Computed values

silicon (Si), Si–Bi defect pair (Si_{i}–Bi_{Si}), 0 charge state, S = 1/2, symmetry close to Cs; HSE; net spin on all the Bi atoms 0.40 electrons; net spin on all the Si atoms 0.60 electrons